Simulation summary

Crystal, Symmetry, Case, experiment, Theory, Remark, Result
the reaction CH3C(CH2)CHC(CH2)CH2* + O* → CH3C(CH)CHC(CH2)CH2* + OH* on Ru(10-15), -, -, -, harmonic transition-state theory on RPBE//rev-vdW-DF2, -, "log10 of the forward rate constant in s⁻¹ (200 °C, per site at unit coverages) -10.6; log10 of the forward rate constant in s⁻¹ (300 °C, per site at unit coverages) -6.5; log10 of the forward rate constant in s⁻¹ (400 °C, per site at unit coverages) -3.6; log10 of the backward rate constant in s⁻¹ (300 °C, per site at unit coverages) -1.6"
added Al atom in a-Ta36Si14N50, -, "starting positions at the largest voids, after relaxation, mean over sites", -, r2SCAN, a learned potential made the glass, Bader charge of Al (at rest) 2.36 e; Bader volume of Al (at rest) 4.6 Å³; magnetic moment of Al (at rest) 0.0 μB; distance from Al to its nearest atom (at rest) 1.86 Å
"Si(100)-(2×1) with two Cl atoms per dimer, one at each end", -, "C atom (in C4H10AlO; bonded to 3 H and C; one of 2 alike) of reacted AlMe2(OiPr) (split into C4H10AlClO (with Cl from the slab, with no bond to the surface) and CH3 (on Si)), at a coverage of 0.85/nm²", -, r2SCAN+rVV10, other products may be lower, bond length C-H 1.09 Å; bond length C-C 1.52 Å; height above the adsorbate-free surface's top heavy atom 3.2 Å
clean Mo(110) surface, -, "full inhibitor layer of hexafluoroacetylacetone (enol) (bound by Hhfac → C5HO2F6* + ½ H2), in-plane cell area 1.54 nm², areal density of 2.6 molecules/nm²", -, r2SCAN+rVV10, this method missed its lab check on layers' densities and losses, mean reaction energy per molecule -3.83 eV; reaction energy of putting back the most weakly held molecule -2.89 eV
gas-phase fragmentation reaction [Mg(NH2)2]⁺ → [NH2]⁺ + Mg(NH2), -, -, -, ωB97M-V//ωB97X-D3(BJ), not checked against measurements, dissociation energy at 0 K 6.23 eV
a-GaZnO (Ga:Zn = 1:5), -, "Ga atom (with a share of the trapped electrons; neighbours O at 1.93, 1.99, 2.01 and 2.08 Å; nearest metal Zn at 2.39 Å; 2.26 Å from the defect) at an O vacancy holding one H (charge -1; as H on metal; the missing O was bonded to 1 Ga and 3 Zn; nearest metals Zn at 1.4 Å, Zn at 1.9 Å, Zn at 2.0 Å, Ga at 2.3 Å and Zn at 3.3 Å)", -, HSE06 ΔSCF on r2SCAN geometries, "not checked against measurements; a learned potential made the glass; it may ionize in a larger cell; metals trap two of the electrons, and in HSE06 such forms are almost never as stable as charge +1; without the cell's charged background, about 0.2 eV higher per unit of positive charge", core-level Ga 2p binding-energy shift (relative to its element's mean in the defect-free film) -0.94 eV
gaseous InMe2(PH3), -, name: dimethyl(phosphine)indium, -, r2SCAN-D4//ωB97X-D3(BJ), not checked against measurements, vertical ionization energy 6.18 eV; adiabatic ionization energy 5.33 eV; vertical electron affinity 0.51 eV; adiabatic electron affinity (the anion is in loosely held pieces) 1.03 eV; anion vertical detachment energy (the anion is in loosely held pieces) 1.45 eV
splitting of a free GeClBr3 molecule into neutral GeClBr2 and Br fragments, -, -, -, B2GP-PLYP-D3(BJ)//ωB97X-D3(BJ), not checked against measurements, bond dissociation energy at 0 K 3.11 eV
carbon, Fd-3m, "N substitutional adjacent to a S substitutional, charge +1, C3v symmetry, atom: the defect's S, with 3 C as neighbours", -, r2SCAN, -, "single-atom (Einstein) wavenumber (stiffest axis, with all other atoms held) 646 cm-1; single-atom (Einstein) wavenumber (middle axis, with all other atoms held) 637 cm-1; single-atom (Einstein) wavenumber (softest axis, with all other atoms held) 549 cm-1"
amorphous Ga2O3, -, "O atom (neighbours Ga at 1.83 Å (which has 4 O), Ga at 1.93 Å (5 O), Ga at 1.96 Å (4 O); 1.99 Å from the defect) at an O vacancy (charge +1; the missing O was bonded to 3 Ga; nearest metals Ga at 1.6 Å, Ga at 1.9 Å, Ga at 2.3 Å, Ga at 3.0 Å and Ga at 3.7 Å)", -, r2SCAN, a learned potential made the glass; this form is never the stable one in HSE06, net s spin on the atom (in its PAW sphere) 0.007 electrons; net p spin on the atom (in its PAW sphere) 0.049 electrons
α-cristobalite SiO2(101) with 4.9 single silanols per nm², -, "Al atom (bonded to 3 Br, and to O of the surface) of intact adsorbed AlBr3, coverage 0.61 per nm²", -, HSE06 ΔSCF on r2SCAN+rVV10 geometries, "its lab check passed, but had no case like this; its calibration, in a metal, may not carry over", "core-level Al 2p3/2 binding energy (from the vacuum level of the adsorbate-free surface, calibrated to one measured line) 80.91 eV"
free-standing (110) slab of polar orthorhombic (Pca21) Hf0.5Zr0.5O2 with 8 cation layers, -, "P ∥ c, alternating Hf/Zr planes, 3 HF(ads)/37 Å² on each face", -, r2SCAN+rVV10, not checked against measurements, "change from the bulk in the spacing between cation layers 1 and 2 (counted from the surface, mean of both faces) 3.0 %; change from the bulk in the spacing between cation layers 2 and 3 (counted from the surface, mean of both faces) -1.7 %; change from the bulk in the spacing between cation layers 3 and 4 (counted from the surface, mean of both faces) 2.3 %; change from the bulk in the spacing between cation layers 4 and 5 (counted from the surface, mean of both faces) -1.2 %"
hydroxylated monoclinic HfO2 (-111) facet with 2.3 terminal OH and 2.3 μ-OH groups per nm², -, "C atom (bonded to 3 H and Si; one of 3 alike) of intact adsorbed trimethyl(pyrrolidino)silane, at a coverage of 0.76/nm²", -, r2SCAN ΔSCF on r2SCAN+rVV10 geometries, "its lab check passed, but had no case like this", "core-level C 1s binding energy (from the vacuum level of the adsorbate-free surface, calibrated to one measured line) 289.24 eV"
alpha-quartz germanium dioxide, -, Zn at the Ge position, -, DD-RSH-CAM, this charge state isn't settled, "distance from the Zn atom to its nearest neighbour, O (charge +4) 1.97 Å; displacement of the Zn atom from the lattice site (charge +4) 2.49 Å; distance from the Zn atom to its nearest neighbour, O (charge +3) 1.82 Å; displacement of the Zn atom from the lattice site (charge +3) 2.28 Å; distance from the Zn atom to its nearest neighbour, O (charge +2) 1.82 Å; displacement of the Zn atom from the lattice site (charge +2) 1.96 Å"
monoclinic zirconia, -, "F at the O position adjacent to a H interstitial defect, charge +1, spin 1/2, on the O site with 3 Zr at a mean 2.09 Å, about C1 symmetry, nucleus: Zr with 7 O at 2.08 to 2.25 Å, 3.25 Å from the atom with the most spin", -, HSE06, this charge is never the stable one, net spin on the atom (in its Voronoi cell) 0.126 electrons; net s spin on the atom (in its PAW sphere) 0.009 electrons; net p spin on the atom (in its PAW sphere) 0.001 electrons; net d spin on the atom (in its PAW sphere) 0.084 electrons; net f spin on the atom (in its PAW sphere) 0.001 electrons
amorphous In-Ga-Zn-O (In:Ga:Zn = 2:1:1), -, "In atom (bonded to 6 O; to 5 O without the defect; 2.76 Å from the defect) at interstitial H (charge -1; as a hydroxyl; nearest metals In at 2.8 Å, In at 2.8 Å, In at 2.9 Å, In at 3.0 Å and In at 3.1 Å)", -, HSE06 on r2SCAN geometries, "such values missed their lab check, which had only other elements; a learned potential made the glass; it may ionize in a larger cell; metals trap two of the electrons, and in HSE06 such forms are almost never as stable as charge +1; includes a lasting rearrangement of the glass", quadrupole coupling C_Q of ¹¹⁵In -342 MHz
isolated neutral Cd–W diatomic system, -, energetically lowest electronic state obtained, -, scalar-relativistic r2SCAN, -, energy of the next electron configuration found above the lowest (0.4 Å apart) 0.94 eV; energy of the next electron configuration found above the lowest (0.45 Å apart) 0.23 eV; energy of the next electron configuration found above the lowest (0.5 Å apart) 0.28 eV; energy of the next electron configuration found above the lowest (0.6 Å apart) 0.30 eV; energy of the next electron configuration found above the lowest (0.7 Å apart) 0.92 eV; energy of the next electron configuration found above the lowest (0.8 Å apart) 0.59 eV
the reaction Ti(N(CH3)2)(Cp)* → Ti(N(CH3)2)* + (Cp)* on Al-terminated Al3Ti(110), -, -, -, r2SCAN+rVV10//rev-vdW-DF2, the same calculation in rev-vdW-DF2 missed its lab check; the program warned about an electronic state, activation barrier from the adsorbed reactant 2.38 eV
dissociation of adsorbed SiHF into adsorbed SiF and H on the Si/Ti-terminated Ti5Si3(0001) surface, -, -, -, harmonic transition-state theory on RPBE//rev-vdW-DF2, "its magnetic state may differ from rev-vdW-DF2's; the program warned about an electronic state; the barrier may be too low, as DFT didn't follow the whole path", "log10 of the backward rate constant in s⁻¹ (300 °C, per site at unit coverages) -0.3"
underdense amorphous InGaZnO4 of density 5.53 g/cm³, -, "O atom (bonded to 2 Ga and 1 Zn at 1.79 to 1.98 Å), quenched, defect-free, sample ID 8", -, HSE06 on r2SCAN geometries, "such values missed their lab check; a learned potential made the glass; the sign means little, as η is near 1", quadrupole coupling C_Q of ¹⁷O -4.37 MHz
dititanium nitride, P42/mnm, Sn diffusing interstitially, -, optB86b-vdW on r2SCAN geometries, not checked against measurements, migration barrier (along [001]) 0.68 eV; migration barrier (in all three dimensions) 2.25 eV; solution energy at the highest saddle (against bulk Sn) 6.58 eV
gas-phase dipolar dissociation e⁻ + YI → Y⁺ + I⁻ + e⁻, -, -, -, ωB97M-V//ωB97X-D3(BJ), not checked against measurements; a ground state's spin is unsure; spin-contaminated, thermochemical threshold energy at 0 K 6.79 eV
"bare anatase TiO2(101) after chlorine-for-oxygen substitution (0.9 O nm⁻² replaced, Cl:O exchange ratio 2:1)", -, "reaction O(surface) + 2 HCl(g) → 2 Cl(surface) + H2O(g), surface area of 1.16 nm² per cell", -, HSE06//r2SCAN+rVV10, not checked against measurements, mean reaction energy (from zero up to this coverage) -0.71 eV
P6_3mc GaN with a substitutional O_N concentration of 6.1×10²⁰ cm⁻³ (1.39% of N sites), -, "periodic neutral impurities, r2SCAN lattice of the undoped host, spin-orbit coupling neglected", -, r2SCAN, not checked against measurements, Fermi level above the conduction band edge 0.947 eV
an N dangling bond (backed by three Ga) near the interface of Al2O3 on GaN(0001), -, "1.1 Å into the GaN from interface 2, the N face, (000-1), of GaN against Al2O3, total charge +1, reaction: among the atoms of N-H + H on an anion, a step that breaks N-H, Al-O, Al-O, Al-O and O-H and forms N-H, Al-O, O-Al, Al-O and O-H", -, HISS, one path at one site in one model; a more direct path may be much lower; not checked against measurements, "energy of the transition state relative to the neutral dangling bond alone, H2 in the gas and a hole at the valence edge of GaN -2.80 eV"
gallium nitride, -, As at the N position, "GaN (P63mc): defect level above the valence band 0.6 eV (for As, donor-like state, approximate value)", HSE06, the host's gap may be too narrow, transition level above valence band (+1/0) 0.63 eV; transition level below conduction band (+1/0) 2.58 eV
reaction MoH2Cp2* + H* → MoHCp2* + H2* on Si-terminated Mo3Si(110), -, -, -, harmonic transition-state theory on rev-vdW-DF2, this method missed its lab check on barriers, "log10 of the forward rate constant in s⁻¹ (200 °C, per site at unit coverages) 11.3; log10 of the forward rate constant in s⁻¹ (300 °C, per site at unit coverages) 11.7; log10 of the forward rate constant in s⁻¹ (400 °C, per site at unit coverages) 12.0; log10 of the backward rate constant in s⁻¹ (300 °C, per site at unit coverages) 9.4"
surface-bound CH2NC on silicon-terminated Mo5Si3(110), -, -, -, rev-vdW-DF2, -, net Bader charge on the adsorbate -0.46 e; work function change on adsorption (one adsorbate per 1.01 nm²) -0.65 eV; highest harmonic wavenumber of the adsorbate 3089 cm-1
β-Si3N4(0001) surface with 6.0 NH2 and 6.0 NH groups per nm², -, "Al atom (in C2H11AlHfN3; bonded to 2 N and 2 C) of the adsorbed product of the step Hf-N-H* + AlMe3 → Hf-N-AlMe2* + CH4 (earlier: HfCl4 binds at N-H and loses Cl as HCl, then NH3 replaces the grafted group's Cl with NH2, releasing HCl (three times)), at a coverage of 0.67/nm²", -, r2SCAN+rVV10, the product may have lower forms, shortest bond length Al-N 1.87 Å; longest bond length Al-N 1.97 Å; shortest bond length Al-C 1.97 Å; longest bond length Al-C 2.00 Å; height above the adsorbate-free surface's top heavy atom 2.9 Å
interstitial H near the interface of Si3N4 on the polar faces of Al0.25Ga0.75N, -, "5.0 Å into the amorphous Si3N4 from interface 1, the metal face, (0001), of Al0.25Ga0.75N against Si3N4, bonded to 1 N at charge +1, bonded to 1 Si at charge -1", -, HSE06, one site in one model, "net spin moment (charge state -1) 0.00 μB; length of the H atom's shortest bond, to Si (charge state -1) 1.507 Å; intrinsic atomic orbital (IAO) charge of the H atom (charge state -1) -0.25 e"
a-InGaO (In:Ga = 1:1), -, "In atom (with a share of the trapped electrons; neighbours O at 2.08, 2.14, 2.17 and 2.50 Å; nearest metal Ga at 2.55 Å; 2.19 Å from the defect) at an O vacancy (charge 0; the missing O was bonded to 1 In and 2 Ga; nearest metals Ga at 1.6 Å, In at 2.2 Å, Ga at 3.1 Å, Ga at 3.7 Å and In at 3.8 Å)", -, r2SCAN ΔSCF, not checked against measurements; a learned potential made the glass, core-level In 3d binding-energy shift (relative to its element's mean in the defect-free film) -0.49 eV
ilmenite-type BaZrO3, -, stress-free, -, LDA, not checked against measurements; the ilmenite-type cell's phonons weren't tested, energy relative to the perovskite phase 618.9 meV per formula unit